Simulation summary

Task: estimate the DFT-PBEsol result for the band of the O-H stretch of hydrogen-bonded OH bonded to Si (the higher in wavenumber of 2 such; one mode per cell) at the reacting site after the step Ru(chd)(CO)3 → Ru(chd)(CO)2* + CO (chd = 1,3-cyclohexadiene) on α-cristobalite SiO2(101) with 4.9 single silanols per nm² (1.6 nm² cell) (remark: not checked against measurements; the product may have lower forms).
Answer: IR intensity per cell with the field normal to the surface 110 km/mol

Q: What does PBE0-D3(BJ)//ωB97X-D3(BJ) give for the gas-phase ligand-exchange reaction SiHCl(CH₂CH₃)₂ + Zn(C₂H₅)₂ → SiH(CH₂CH₃)₃ + Zn(C₂H₅)Cl (remark: not checked against measurements)?
A: The ΔH‡(298 K) relative to separated reactants on the singlet surface is 91.7 kJ mol⁻¹.

Task: estimate the ωB97M-V/SMD//B3LYP-D4 result for the aqueous cleavage of the Si-Sb bond of Si(OH)3-SbH2 (a cluster model of antimony-doped silicon) by HF (3 further explicit waters, etchant at 1 mol/L, associative path) (remark: this method missed its lab check).
Answer: Δ‡G at 25 °C (greatest increase from the reactants or any preceding local minimum) 54.2 kJ mol⁻¹, log10 of the per-bond transition state theory rate in s⁻¹ at 25 °C in 1 M etchant 3.3 and Eyring log(k_2/M⁻¹ s⁻¹) per bond at 25 °C and infinite dilution 3.3

Q: What does PBEsol ΔSCF on r²SCAN+rVV10 geometries give for an F atom (bonded to Ta; one of 3 alike) of intact adsorbed TaF5 on amorphous HfO2 with 6.7 OH per nm² (coverage 0.84 per nm²) (remark: not checked against measurements; one small patch, and a learned potential made the glass)?
A: The F 1s core-level shift vs. the mean of the 5 F atoms bonded to Ta in gas-phase TaF₅ is -3.38 eV.

Q: What does ωB97X-D3(BJ) give for the Mo(CH₂CHCH₂)₄ + Al(CH₃)₃ → Mo(CH₂CHCH₂)₃(CH₃) + Al(CH₂CHCH₂)(CH₃)₂ TS (ligand exchange, gas phase) (singlet path)?
A: The distance between the Mo and C atoms of the bond being broken is 2.71 Å, the Mayer bond order (MBO) of the Mo–C bond being broken is 0.57, the distance between the Al and C atoms of the bond being broken is 2.08 Å, the Mayer bond order (MBO) of the Al–C bond being broken is 0.72, the forming Mo–C bond length is 2.44 Å and the Mo–C Mayer bond order (forming bond) is 0.61.

Q: What does ωB97M-V//r²SCAN+rVV10 give for the reaction Hf(PMe3)* + PMe3(g) → Hf(PMe3)2* at a top Hf atom (originally bonded to 6 F; already out on the surface, 6.3 Å from its lattice site) on fluorinated m-HfO₂(1̄11) with 18.3 F/nm² (in a rebuilt form of the surface, 1.31 nm² cell) (remark: not checked against measurements; a state may be metastable; the surface has many rebuilt forms, and lower ones may exist; the surface is metastable, as it has a lower form)?
A: The reaction energy ΔE for taking up the ligand is -1.42 eV.

Q: What does r²SCAN ΔSCF on r²SCAN+rVV10 geometries give for a C atom (bonded to H, O and 2 C) of intact adsorbed iPrOH on pristine aluminum (111) substrate (coverage 0.91 per nm²) (remark: not checked against measurements; the hole is probably overscreened in this small cell)?
A: The core-level C 1s binding-energy shift (relative to C bonded to H, O and 2 C in gaseous iPrOH, after adding the adsorbate-free surface's work function) is -0.72 eV and the final-state (screening) part of the C 1s shift (relative to C bonded to H, O and 2 C in gaseous iPrOH, after adding the adsorbate-free surface's work function) is -2.36 eV.

Q: What does HSE06 on r²SCAN+rVV10 geometries give for zinc blende ZnS with Cd on 25% of the cation sites (stress-free, one quasi-random Zn36Cd12S48 cell) (remark: not checked against measurements)?
A: The E − E_wz is -0.3 meV per formula unit.

Task: estimate the r²SCAN on HSE06 geometries result for the Te-Te pair (Te_Si–Te_Si) in diamond cubic Si (charge +1, spin 1/2, about C3v symmetry, nucleus: Te with 3 Si at 2.56 to 2.57 Å, part of the defect, 2.56 Å from the atom with the most spin) (remark: probably depends on the cell's size; the isotropic part lacks core polarization; in a test radical the isotropic part was over 25% off the all-electron value).
Answer: isotropic hyperfine constant a_iso of tellurium-125 -1780 MHz and anisotropic ¹²⁵Te hyperfine constant b (A∥ = a + 2b) -50.0 MHz

Task: estimate the DFT-r2SCAN result for a Zn atom (bonded to 5 O; 3.91 Å from the defect) at an O vacancy with one H 4.1 Å away (charge -1; as H on metal; the missing O was bonded to 1 In and 3 Zn; the metals nearest to the vacant site are In at 1.4 Å, Zn at 1.8 Å, Zn at 2.1 Å, Zn at 2.7 Å and Zn at 3.3 Å) in amorphous indium-zinc oxide (1:3 In:Zn) (remark: such values missed their lab check; a learned potential made the glass; it may ionize in a larger cell; metals trap two of the electrons, and in HSE06 such forms are almost never as stable as charge +1).
Answer: ⁶⁷Zn quadrupolar coupling constant C_Q 19.8 MHz and asymmetry η_Q of the quadrupole coupling tensor 0.47

Q: What does harmonic transition-state theory on RPBE//rev-vdW-DF2 give for the dissociation of adsorbed CH₃N(CH₃)CH₂CHN(CH₃)CH₃ into adsorbed CH₃N(CH₃)CH₂CH and N(CH₃)₂ on Ni/Si-terminated NiSi(010) (lattice parameters b < a < c)?
A: The log10 of the forward rate coefficient in s⁻¹ at 200 °C is 7.1, the log10 of the forward rate coefficient in s⁻¹ at 300 °C is 8.3, the log10 of the forward rate coefficient in s⁻¹ at 400 °C is 9.1 and the log10(k_rev/s⁻¹) at 300 °C, per site at unit coverages is -2.1.

Q: What does DFT-r2SCAN give for a Ga atom (bonded to 5 O at 1.89 to 2.07 Å) in amorphous indium-gallium oxide (1:5 In:Ga) (defect-free, quenched sample 7) (remark: such values missed their lab check; a learned potential made the glass; the sign means little, as η is near 1)?
A: The nuclear quadrupole coupling constant C_Q of ⁷¹Ga is -10.2 MHz and the asymmetry η_Q of the quadrupole coupling tensor is 0.99.

Task: estimate the ωB97M-V/SMD//B3LYP-D4 result for OH⁻-induced Si–Si cleavage of SiH(SiH₃)₂-SiH₃ in water (cluster model for Si) (2 further explicit waters, etchant at 1 mol/L, associative path) (remark: this method missed its lab check).
Answer: Δ‡G at 25 °C (greatest increase from the reactants or any preceding local minimum) 47.7 kJ mol⁻¹, log10 of the per-bond transition state theory rate in s⁻¹ at 25 °C in 1 M etchant 4.4 and Eyring log(k_2/M⁻¹ s⁻¹) per bond at 25 °C and infinite dilution 4.4

Task: estimate the r²SCAN+rVV10 result for the reaction Co* + ZrCl4(g) → [1 Zr in Co's place, with 2 Cl adsorbed]* + CoCl2(g) at a top Co atom (originally bonded to 5 O) on bare (100) facet of CoO (1.42 nm² cell) (remark: not checked against measurements).
Answer: conversion reaction energy -1.78 eV

Task: estimate the LAK + Landauer transport result for the P-doped Σ9 (114)[11̄0] symmetric tilt grain boundary in fcc Ir (substituting for Ir, 3.19 solute atoms per nm²) (remark: the same calculation in r2SCAN missed its lab check on pure metals' clean boundaries; a lower structure may exist; may not be converged).
Answer: solute-induced increase in specific grain boundary resistance 0.197 fΩ m², area-specific resistance 0.767 fΩ m², average probability of electron reflection 60.8 % and Landauer G/A 0.7929 ×10¹⁵ S/m²

Q: What does rev-vdW-DF2 give for the reaction Si3H8* → SiH3SiH2SiH2* + H* on Si-terminated NiSi2(111) precovered with 1.7 PF3 per nm² (1.15 nm² cell) (remark: not checked against measurements; an adsorbed state may be short-lived)?
A: The reaction energy relative to isolated adsorbed species, without coadsorbate interactions is -0.72 eV.

Task: estimate the rev-vdW-DF2//r²SCAN+rVV10 result for the etch step (*N)SiF3 + H2O(g) → *NH + SiF3(OH)(g) (H2O breaking the last Si-N back bond; once the site has reacted with 2 HF) on β-Si₃N₄(0001) with F and NH coverages of 6.0 and 6.0 nm⁻² (1.50 nm² cell) (remark: r2SCAN+rVV10 missed its lab check on barriers).
Answer: activation energy E_a with respect to the adsorbed reactant state 1.35 eV, transition-state energy relative to the separated reactants 0.91 eV and transition-state energy relative to the adsorbed products 1.62 eV

Q: What does r²SCAN with HSE06 band edges give for substitutional Li (Li_Ge) in diamond-cubic Ge [Fd3̄m] (with the pure elements as reservoirs) (remark: an unsure finite-size correction; not checked against measurements)?
A: The defect formation energy E^f for a mid-gap Fermi level is 1.76 eV and the favored charge state for the Fermi level at the gap center is -2 e.

Task: estimate the ωB97X-D3(BJ) result for the gas-phase addition reaction of MoO₂Br₂ with H₂S giving MoO(OH)(SH)Br₂.
Answer: entropy of activation at 298 K and 1 bar (singlet pathway, from separated reactants) -151.7 J/(mol K) and ΔE_ZPE (singlet TS minus separated reactants) -0.4 kJ mol⁻¹

Q: What does HSE06//r²SCAN+rVV10 give for amorphous Si2N2O with 1.7 NH2, 3.4 OH and 3.4 NH per nm², after adsorbing 5.1 HCl per nm² (1.18 nm² cell) (remark: a rebuilt layer, which a real surface needn't reach; one patch of a glass that a learned potential made; the starting surface has a lower form)?
A: The vacuum-referenced VBM of the slab's upper half is -7.42 eV and the E_LUMO − E_vac for the upper half of the slab is -1.52 eV.

Task: estimate the DFT-HSE06 result for Hf on Al's site next to Si on Al's site in wurtzite AlN [P63mc] (charge -1, spin 1/2, about Cs symmetry, nucleus: N with 3 Al at 1.86 to 1.89 Å and 1 Hf at 2.11 Å, 2.11 Å from the atom with the most spin, mean of 2 alike).
Answer: atomic p spin population ρ_p (PAW sphere) 0.011 electrons

Task: estimate the PBEsol on HSE06 geometries result for the La-vacancy pair (La_Hf–v_O) in zircon-type HfSiO₄ (charge 0, spin 1/2, about Cs symmetry, nucleus: Hf with 8 O at 2.09 to 2.27 Å, 3.62 Å from the atom with the most spin) (remark: this charge is never the stable one).
Answer: net spin within the atom's Voronoi cell 0.011 electrons

Q: What does r²SCAN+rVV10 give for antipolar orthorhombic Pbca Hf₀.₅Zr₀.₅O₂ with an erbium cation fraction of 6.25% and a compensating oxygen-vacancy concentration of 1.56% of O sites (clamped to the polar phase's (111) plane at 0% biaxial strain, in its own lowest orientation, one quasi-random Hf15Zr15Er2O63 cell) (remark: not checked against measurements)?
A: The shortest lattice parameter of the pseudocubic cell is 5.032 Å, the pseudocubic lattice parameter b_pc, with a_pc ≤ b_pc ≤ c_pc is 5.095 Å and the longest pseudocubic lattice constant is 5.251 Å.

Task: estimate the DD-PBE0 on HSE06 geometries result for an Au interstitial defect (Auᵢ) in 4H-SiC (4H polytype, charge 0, spin 1/2, about C1 symmetry, nucleus: Au with 3 C at 1.98 to 2.41 Å and 4 Si at 2.15 to 2.58 Å, part of the defect, 2.15 Å from the atom with the most spin) (remark: transition-metal guests' couplings missed their lab check; this charge is never the stable one).
Answer: isotropic hyperfine parameter a for ¹⁹⁷Au 0.43 MHz and ¹⁹⁷Au anisotropic hyperfine coupling b (A_∥ = a + 2b) 1.68 MHz

Task: estimate the rev-vdW-DF2 result for solid Cr(C10H15N)(CO)3 (C10H15N has SMILES CC(c1ccccc1)N(C)C) (molecular crystal, space group P212121, 4 formula units per primitive cell).
Answer: average length of the Cr–C bonds 2.090 Å, shortest intermolecular O···H distance 2.18 Å, shortest intermolecular N···H distance 2.35 Å, shortest intermolecular C···H distance 2.77 Å and shortest intermolecular Cr···O distance 4.37 Å

Task: estimate the PBE0-D3(BJ)/SMD//B3LYP-D4 result for the aqueous Si(OH)₂F-OSi(OH)₃ + HF reaction (Si–O cleavage, SiO₂ cluster model) (4 further explicit waters, etchant at 1 mol/L, an alternative to the lowest path found, associative path) (remark: this method missed its lab check).
Answer: Δ‡G at 25 °C (greatest increase from the reactants or any preceding local minimum) 42.2 kJ mol⁻¹

Task: estimate the DFT-HSE06 result for zinc substituting for aluminum near the interface of amorphous Al₂O₃ on amorphous InGa₃Zn₂O₈ (5.2 Å into the amorphous Al2O3 from interface 1, at a site bonded to 6 O) (remark: one site in one model).
Answer: total spin moment in charge state 0 1 Bohr magnetons, distance from the Zn atom to its nearest bonded neighbor, O, in the 0 charge state 1.899 Å, intrinsic atomic orbital (IAO) partial charge of Zn in charge state 0 1.59 e and max. Hirshfeld spin per atom (O, q = 0) 0.66 Bohr magnetons

Q: What does r²SCAN+rVV10 give for a monolayer of In₂S₂Se adopting the α-In₂Se₃ structure, layer sequence Se–In–S–In–S from top to bottom (the polar form is the one with its fourfold metal below, uniform polarization reversal at fixed lattice, starting with the fourfold metal below and sixfold above, s is the path length over all atoms) (remark: not checked against measurements)?
A: The energy along the path relative to s = 0, at s = 0.37 Å is 6.6 meV per 5-atom cell, the energy along the path relative to s = 0, at s = 0.74 Å is 20.8 meV per 5-atom cell, the energy along the path relative to s = 0, at s = 1.12 Å is 33.0 meV per 5-atom cell, the energy along the path relative to s = 0, at s = 1.49 Å is 34.7 meV per 5-atom cell, the energy along the path relative to s = 0, at s = 1.87 Å is 24.9 meV per 5-atom cell and the energy along the path relative to s = 0, at s = 2.26 Å is 14.1 meV per 5-atom cell.

Q: What does transition-state theory on r²SCAN+rVV10 give for the reaction In-O + H2 → In-H + H-O of one molecule with one In-O bond in a-In₂O₃ (at one 2.05 Å bond picked for a low product, with the attacked In bonded to 5 O, and the leaving O to 3 In at angles of 100° and 141° to the bond) (remark: not checked against measurements; a learned potential made the glass; reducing the cations instead may be far more favourable; the attacked bond doesn't fully break; no tunnelling or back reaction)?
A: The log10 prefactor (s⁻¹, incl. ZPE term, 25 °C) is 14.5, the log10 prefactor (s⁻¹, incl. ZPE term, 400 °C) is 13.6 and the log10 prefactor (s⁻¹, incl. ZPE term, 900 °C) is 13.3.

Task: estimate the DFT-PBEsol result for the 8-formula-unit SrZrO₃ perovskite supercell with 1 Ge substituted for Zr (stress-free, space group P-1, pseudocubic axes a ≤ b ≤ c) (remark: not checked against measurements).
Answer: cell length a 4.053 Å, b-axis length 4.056 Å, c 4.060 Å, unit-cell volume per formula unit (V/Z) 66.73 Å³, average cation–anion–cation bond angle between linked octahedra 157.8 ° and maximum angular distortion of the unit cell from 90° 0.2 °

Q: What does rev-vdW-DF2 give for CHNH on θ-CuAl₂(101), Al/Cu termination?
A: The nearest surface Al distance from adsorbate C is 2.01 Å, the nearest surface Cu distance from adsorbate C is 2.15 Å, the nearest surface Al distance from adsorbate N is 1.91 Å, the nearest surface Cu distance from adsorbate N is 2.33 Å, the internal C-H bond length of the adsorbate is 1.10 Å and the internal C-N bond length of the adsorbate is 1.37 Å.

Q: What does ωB97M-V/SMD//B3LYP-D4 with no outer waters give for the aqueous conversion of [WO2(C6H4O2)2]²⁻ (distorted octahedral, singlet, ligand bound by 4 phenolic O) to [WO2(C6H4O2)(C6H5O2)(OH)]²⁻ (octahedral, singlet, ligand bound by 3 phenolic O, protonated at phenolic O) (balanced by liquid water; ligand, in any protonation state: catecholate) (remark: not checked against measurements)?
A: The ΔG°(25 °C) is 23.5 kJ mol⁻¹.